DFT results

Within GGA-PBE, rhombohedral Ti4VCN4 (R3m) (+1% [0001] uniaxial strain) is found to have a density of states within about 0.2 eV of the Fermi level of 0.475 states/eV per atom, an energy relative to the unstrained cell of 1.194 meV/atom and a uniaxial stress, positive in tension of 4.215 GPa.